Calculated properties

hexagonal S3SeW2 (P-6m2), neutral vacancy on the S sublattice (site 3 of 3), 36-atom cell, from the pure elements | PBE+D3(BJ) | formation energy: 3.54 eV